DFT results

- amorphous SiO$_{2}$ with 4.1 OH/nm², reaction O-H* + WCl5 → O-WCl4* + HCl at a full inhibitor layer of (dimethylamino)trimethylsilane (bound by SiMe3(NMe2) + H* → SiC3H9* + C2H7N; 2.8 per nm²), 1.45 nm² slab cell, gas phase at 10 Pa: transition-state theory on rev-vdW-DF2//r²SCAN+rVV10 (remark: not checked against measurements; one patch of a glass that a learned potential made; the slab has a lower form; with estimated vibrations) log10 of the net rate per site in s⁻¹ at 250 °C, ignoring competing reactions -18.4, log10 of the net rate per site in s⁻¹ at 400 °C, ignoring competing reactions -14.4, log10 of the net rate per site in s⁻¹ at 550 °C, ignoring competing reactions -11.8
- amorphous Si3N4 with 4.3 NH2 and 4.3 NH per nm², reaction [CH3O3S]* + HfCl4 → Cl* + [CH3O3S]HfCl3 at a full inhibitor layer of methanesulfonic acid (bound by MeSO3H + NH2* → CH3SO3* + NH3; 3.4 per nm²), less one molecule per cell,, 1.16 nm² cell, gas at 10 Pa: transition-state theory on optB88-vdW//r²SCAN+rVV10 (remark: not checked against measurements; its edge-sharing tetrahedra may be unusually reactive; one patch of a glass that a learned potential made; the slab has a lower form; with estimated vibrations) log10 of the net rate per site in s⁻¹ at 150 °C, ignoring competing reactions -12.2, log10 of the net rate per site in s⁻¹ at 250 °C, ignoring competing reactions -9.1, log10 of the net rate per site in s⁻¹ at 350 °C, ignoring competing reactions -7.8
- amorphous HfO$_{2}$ with 6.7 OH/nm², reaction [C6H5N]H* + HfCp2Me2 → [C6H5N]Hf(C5H5)2Me* + CH4 (HfCp2Me2 = bis(cyclopentadienyl)dimethylhafnium) at a full inhibitor layer of aniline (bound by aniline + OH* → C6H6N* + H2O; 4.2 per nm²), less one molecule per cell,, 1.19 nm² slab cell, gas phase at 10 Pa: transition-state theory on rev-vdW-DF2//r²SCAN+rVV10 (remark: not checked against measurements; one patch of a glass that a learned potential made; with estimated vibrations) log10 of the net rate per site in s⁻¹ at 150 °C, ignoring competing reactions -17.2, log10 of the net rate per site in s⁻¹ at 250 °C, ignoring competing reactions -14.5, log10 of the net rate per site in s⁻¹ at 350 °C, ignoring competing reactions -12.6
- amorphous Al2O3 with 7.2 OH per nm², carrying the product of O-H* + RuO4 → O-RuO3(OH)*, reaction RuO3(OH)* + H2 → (RuO3(OH)·H2)* (with its H-H bond parted), 1.11 nm² slab cell, gas phase at 10 Pa: transition-state theory on optB88-vdW//r²SCAN+rVV10 (remark: not checked against measurements; one patch of a glass that a learned potential made; the slab has a lower form) log10 of the net rate per site in s⁻¹ at 150 °C, ignoring competing reactions 1.9, log10 of the net rate per site in s⁻¹ at 250 °C, ignoring competing reactions 2.1, log10 of the net rate per site in s⁻¹ at 350 °C, ignoring competing reactions 2.3, log10 of the net rate per site in s⁻¹ at 450 °C, ignoring competing reactions 2.4
- bare Ru(0001), reaction Hf(NMe2)4 → Hf(NMe2)3* + NMe2* (Hf(NMe2)4 = tetrakis(dimethylamido)hafnium) at a full inhibitor layer of ethanethiol (bound by EtSH → C2H5S* + ½ H2; 6.3 per nm²), 1.57 nm² cell, gas at 10 Pa: transition-state theory on optB88-vdW//r²SCAN+rVV10 (remark: not checked against measurements; a structure isn't fully relaxed; from a constrained structure, not a true saddle; the final products' energy is unknown; with estimated vibrations) log10 of the net rate per site in s⁻¹ at 150 °C, ignoring competing reactions -53.5, log10 of the net rate per site in s⁻¹ at 250 °C, ignoring competing reactions -44.6, log10 of the net rate per site in s⁻¹ at 350 °C, ignoring competing reactions -38.5
- clean molybdenum (110) surface, reaction Mo(NtBu)2(NMe2)2 → Mo(NtBu)2(NMe2)* + NMe2* (Mo(NtBu)2(NMe2)2 = bis(tert-butylimido)bis(dimethylamido)molybdenum) at a full inhibitor layer of pyridine (bound by pyridine → C5H4N* + ½ H2; 4.6 per nm²), less one molecule per cell,, 1.54 nm² slab cell, gas phase at 10 Pa: transition-state theory on optB88-vdW//r²SCAN+rVV10 (remark: not checked against measurements; from a constrained structure, not a true saddle; its electronic state is in doubt; the top may be a constrained point on the way into the layer; with estimated vibrations) log10 of the net rate per site in s⁻¹ at 150 °C, ignoring competing reactions -20.5, log10 of the net rate per site in s⁻¹ at 250 °C, ignoring competing reactions -17.8, log10 of the net rate per site in s⁻¹ at 350 °C, ignoring competing reactions -17.2
- clean tungsten (110) surface, reaction HfCp(NMe2)3 → Hf(C5H5)(NMe2)2* + NMe2* (HfCp(NMe2)3 = (cyclopentadienyl)tris(dimethylamido)hafnium) at a full inhibitor layer of diethyl sulfide (bound by Et2S → C2H5S* + C2H5*; 2.7 per nm²), 1.48 nm² slab cell, gas phase at 10 Pa: transition-state theory on rev-vdW-DF2//r²SCAN+rVV10 (remark: not checked against measurements; a product has no bond to the surface, and might desorb; from a constrained structure, not a true saddle; the inhibitors move aside, over an unknown barrier; the product can fall back, so it assumes a further step that takes 1 s; with estimated vibrations) log10 of the net rate per site in s⁻¹ at 150 °C, ignoring competing reactions -35.4, log10 of the net rate per site in s⁻¹ at 250 °C, ignoring competing reactions -32.5, log10 of the net rate per site in s⁻¹ at 350 °C, ignoring competing reactions -30.5
- clean copper (111) surface, reaction Hf(OtBu)4 → C16H35HfO4* + H* (by C-H scission; Hf(OtBu)4 = tetrakis(tert-butoxo)hafnium) at a full inhibitor layer of 3-hexyne (bound by hexyne → C6H9* + ½ H2; 2.7 per nm²), less one molecule per cell,, 1.48 nm² slab cell, gas phase at 10 Pa: transition-state theory on r²SCAN+rVV10 (remark: not checked against measurements; assumes that the H is carried off; the inhibitors move aside, over an unknown barrier; with estimated vibrations) log10 of the net rate per site in s⁻¹ at 150 °C, ignoring competing reactions -12.4, log10 of the net rate per site in s⁻¹ at 250 °C, ignoring competing reactions -11.1, log10 of the net rate per site in s⁻¹ at 350 °C, ignoring competing reactions -10.2
- AlN(0001) surface terminated by NH$_{2}$ on three quarters of the top Al and by NH$_{3}$ on the remaining quarter, reaction N-H* + Hf(MeCp)2Me2 → N-Hf(MeCp)2Me* + CH4 (with that N pulled off the surface in the product's settled form, so that the unit has no bond to the surface; Hf(MeCp)2Me2 = dimethylbis(methylcyclopentadienyl)hafnium), 1.00 nm² slab cell, gas phase at 10 Pa: transition-state theory on ωB97M-V//r²SCAN+rVV10 (remark: r2SCAN+rVV10 missed its lab check on sticking probabilities; a product has no bond to the surface, and might desorb; the polar slab has an unscreened field; the saddle covers only part of the step) log10 of the net rate per site in s⁻¹ at 150 °C, ignoring competing reactions -19.9, log10 of the net rate per site in s⁻¹ at 250 °C, ignoring competing reactions -16.5, log10 of the net rate per site in s⁻¹ at 350 °C, ignoring competing reactions -14.2, log10 of the net rate per site in s⁻¹ at 450 °C, ignoring competing reactions -12.5
- clean C54-TiSi$_{2}$(001), reaction [C6H6N]* + MoCl5 → Cl* + [C6H6N]MoCl4 at a full inhibitor layer of aniline (bound by aniline → C6H6N* + H*; 4.5 per nm²), 1.57 nm² slab cell, gas phase at 10 Pa: transition-state theory on r²SCAN+rVV10 (remark: not checked against measurements; from a constrained structure, not a true saddle; the adsorbed precursor is ionized, so this holds only at about one per cell; the slab has a lower form; with estimated vibrations) log10 of the net rate per site in s⁻¹ at 250 °C, ignoring competing reactions -9.2, log10 of the net rate per site in s⁻¹ at 400 °C, ignoring competing reactions -7.2, log10 of the net rate per site in s⁻¹ at 550 °C, ignoring competing reactions -6.0
- amorphous MoO3 with 4.1 OH per nm² (a model of molybdenum's native oxide), reaction [C4H9S]* + Hf(NMe2)4 → NMe2* + [C4H9S]Hf(NMe2)3 (Hf(NMe2)4 = tetrakis(dimethylamido)hafnium) at a full inhibitor layer of butanethiol (bound by BuSH + OH* → C4H9S* + H2O; 4.1 per nm²), less one molecule per cell,, 1.46 nm² cell, gas at 10 Pa: transition-state theory on HSE06-D3(BJ)//r²SCAN+rVV10 (remark: not checked against measurements; in the adsorbed product the ligand only bridges to the surface; no saddle was found; one patch of a glass that a learned potential made; the products lie above the transition state; with estimated vibrations) log10 of the net rate per site in s⁻¹ at 150 °C, ignoring competing reactions -8.9, log10 of the net rate per site in s⁻¹ at 250 °C, ignoring competing reactions -6.6, log10 of the net rate per site in s⁻¹ at 350 °C, ignoring competing reactions -5.0
- clean (100) surface of TiN, reaction [C4H9S]* + W(CO)6 → [C4H9S]W(CO)5* + CO at a full inhibitor layer of butanethiol (bound by BuSH → C4H9S* + ½ H2; 5.6 per nm²), less one molecule per cell,, 1.78 nm² slab cell, gas phase at 10 Pa: transition-state theory on r²SCAN+rVV10 (remark: not checked against measurements; a higher saddle may lie on the way; a structure isn't fully relaxed; an unconfirmed saddle; other bonds change too; the reference layer relaxed to a lower form; the separated products may be too high; with estimated vibrations) log10 of the net rate per site in s⁻¹ at 150 °C, ignoring competing reactions -32.1, log10 of the net rate per site in s⁻¹ at 250 °C, ignoring competing reactions -26.4, log10 of the net rate per site in s⁻¹ at 350 °C, ignoring competing reactions -22.4
- Si0.5Ge0.5(100)-(2×1), with one H on each dimer atom, reaction Ge-H* + SiH2Cl2 → Ge-SiH2Cl* + HCl, 1.22 nm² cell, gas at 10 Pa: transition-state theory on ωB97M-V//r²SCAN+rVV10 (remark: r2SCAN+rVV10 missed its lab check on sticking probabilities; one random arrangement of the alloy; with estimated vibrations) log10 of the net rate per site in s⁻¹ at 150 °C, ignoring competing reactions -18.1, log10 of the net rate per site in s⁻¹ at 250 °C, ignoring competing reactions -14.5, log10 of the net rate per site in s⁻¹ at 350 °C, ignoring competing reactions -12.0, log10 of the net rate per site in s⁻¹ at 450 °C, ignoring competing reactions -10.2